First-principles data

compound; symmetry; method; result
TmH₂Cl; R3̄m; r²SCAN+rVV10; "NN Tm–H separation 2.09 Å; NN Tm–Cl separation 2.72 Å"
MnSnVF₆; P3̄1c; r²SCAN+U; volume 14.9 Å^3/atom
Ta₄CN; C2/m; DFT-r2SCAN; "5d-projected electron count per Ta site in the occupied bands 3.6; occupied Ta 5d band centre relative to EF -3.24 eV; 2p-projected electron count per C site in the occupied bands 3.3; occupied C 2p band centre relative to EF -5.34 eV; 2p-projected electron count per N site in the occupied bands 4.1; occupied N 2p band centre relative to EF -6.95 eV"
Sr₂PdIn₆; P3̄m1; DFT-r2SCAN; "electric field gradient Vzz at Sr 2.10 ×10²¹ V/m²; quadrupole asymmetry parameter for strontium 0.00; absolute value of eQV_zz/h at the strontium nucleus 15.5 MHz; highest NQR transition frequency for Sr 2.58 MHz; electric field gradient Vzz at In -6.10 ×10²¹ V/m²; quadrupole asymmetry parameter for indium 0.57"
Sc₃Bi₂Se; C2/m; r²SCAN+rVV10; "optical reflectivity R at 450 nm 43 %; optical reflectivity R at 550 nm 41 %; optical reflectivity R at 633 nm 40 %; optical reflectivity R at 650 nm 39 %"
Na2TlNp3Te6; C2/m; r²SCAN+rVV10; volume 34.0 Å^3/atom
NiRuCuGe; F4̄3m; DFT-r2SCAN; "Ni 3d projected DOS at the Fermi level (states/eV per Ni atom) 0.55; Ru 4d projected DOS at the Fermi level (states/eV per Ru atom) 0.91; Cu 3d projected DOS at the Fermi level (states/eV per Cu atom) 0.17; Ge 4s projected DOS at the Fermi level (states/eV per Ge atom) 0.014; Ge 4p projected DOS at the Fermi level (states/eV per Ge atom) 0.10"
Ca₃Pd₃Ga₈; C2/m; DFT-r2SCAN; "ħω_p (intraband, unscreened) 3.59 eV; lowest bare plasma energy over all polarisations 2.60 eV; position of the lowest plasmon resonance 13.45 eV; −ε′/ε″ (633 nm) 0.28; solar-weighted absorptance of an optically thick sample 36 %; light transmittance τv of a 10 nm layer 20 %"
K₂CuSb; Cmcm; r²SCAN+rVV10; "electric field gradient Vzz at K -0.82 ×10²¹ V/m²; quadrupole asymmetry parameter for potassium 0.40; absolute value of eQV_zz/h at the potassium nucleus 1.19 MHz; highest NQR transition frequency for K 0.612 MHz; electric field gradient Vzz at Cu -8.09 ×10²¹ V/m²; quadrupole asymmetry parameter for copper 0.03"
Y₂MgIr₂; Immm; DFT-r2SCAN; product of resistivity and electron mean free path along the least favourable axis 27.8 ×10⁻¹⁶ Ω m²
Y4GaBi; C2/c; DFT-r2SCAN; "absolute value of eQV_zz/h at the bismuth nucleus 217 MHz; highest NQR transition frequency for Bi 34.8 MHz"
sulvanite-type Cu₃VTe₄; P4̄3m; r²SCAN+rVV10; energy spacing of the two uppermost valence bands 0.00 eV
La2Ni4Ge3Sb; P4mm; DFT-r2SCAN; electronic DOS at the Fermi energy 0.68 per eV per atom
Co₃Ni; I4/mmm; DFT-r2SCAN; net magnetic moment μ 1.56 μB/atom
NaAgPdF6; P-31c; DFT-r2SCAN; "hole effective mass in the ab plane 3.6 mₑ; hole eff. mass (c direction) 2.0 mₑ"
BaLaNpO6; P-31c; r²SCAN shifted to the HSE06 gap; "refractive index n (λ → ∞) 1.97; optical dielectric constant 3.90; index of refraction at 589 nm 2.03; optical birefringence (λ → ∞) 0.148; birefringence at 589 nm 0.163; Abbe number 21"
C₃₀H₄₀CoN₆; P1̄; r²SCAN+rVV10 shifted to the HSE06 gap; "refractive index n (λ → ∞) 1.69; optical dielectric constant 2.86; index of refraction at 589 nm 1.72; optical birefringence (λ → ∞) 0.160; birefringence at 589 nm 0.173; Abbe number 33"
MgNiW₂O₈; P1; DFT-HSE06; maximum absolute local magnetic moment on Ni (atomic-sphere integration) 1.72 Bohr magnetons
Sr₃In₇Ga₄; C2/m; DFT-r2SCAN; product of resistivity and electron mean free path along the least favourable axis 29.7 ×10⁻¹⁶ Ω m²
Ca2RhPtZn; Imm2; DFT-r2SCAN; electronic DOS at the Fermi energy 0.34 per eV per atom
Li₄CdGe₂S₇; Cc; r²SCAN shifted to the HSE06 gap; "refractive index for 589 nm light polarised parallel to the b-axis 2.22; refractive index at 589 nm at 18° to the c axis 2.22; n (λ = 589 nm, E at 21° to a) 2.24"
CaLa₃Co₂O₈; Cm; r²SCAN+U; "C44 74.1 GPa; C55 75.4 GPa; C66 74.7 GPa; C15 3.0 GPa; C25 -1.2 GPa; C35 4.0 GPa"
Nb₂RuAu; P4/mmm; DFT-r2SCAN; average interband contribution to Im(ε) in the 800–2500 nm range 44
CsGdCoO₃; Cmcm; r²SCAN+U; "Gd atomic magnetic moment μ(Gd) 6.85 Bohr magnetons; Co atomic magnetic moment μ(Co) -2.40 Bohr magnetons"